Calculated properties

formula & case & theory & result \\
\hline
initially adsorbate-free TiN(100) slab with Cl added at an areal density of 5.6 nm⁻² & recoil ejection of Cl from the surface, PKA: outermost Cl with 1 Cl–Ti bond to the surface, E_PKA = 4.23 eV, direction: outward normal, cell: 0.71 nm², temperature: 0 K, one trajectory & r²SCAN molecular dynamics & force pulling the Cl back (at 12.9 fs) 2.40 eV/Å; force pulling the Cl back (at 24.48 fs) 2.03 eV/Å; force pulling the Cl back (at 40.99 fs) 1.39 eV/Å; force pulling the Cl back (at 60.64 fs) 0.74 eV/Å; force pulling the Cl back (at 88.71 fs) 0.21 eV/Å \\
Si(111), with one H on each top Si atom, then modified (added HCl: 2.6 per nm²) & recoil ejection of Cl from the surface, kick along the outward normal to the Cl atom, which has 1 Cl-Si bond to the surface and is outermost, 1.15 nm² cell at 0 K, one trajectory after a recoil of 3.997 eV & r²SCAN molecular dynamics & force pulling the Cl back (at 281.07 fs) 0.77 eV/Å \\
(111)-oriented copper with 4.6 × 10¹⁴ chlorine atoms/cm² added to its bare surface & recoil ejection of Cl from the surface, outermost surface Cl, 3-fold coordinated to Cu, one run after a 3.74 eV kick straight out along the normal, lateral cell area 0.66 nm², 0 K & r²SCAN molecular dynamics & force pulling the Cl back (at 13.36 fs) 1.84 eV/Å; force pulling the Cl back (at 25.07 fs) 1.74 eV/Å; force pulling the Cl back (at 42.01 fs) 1.33 eV/Å; force pulling the Cl back (at 63.47 fs) 0.73 eV/Å; force pulling the Cl back (at 85.17 fs) 0.38 eV/Å \\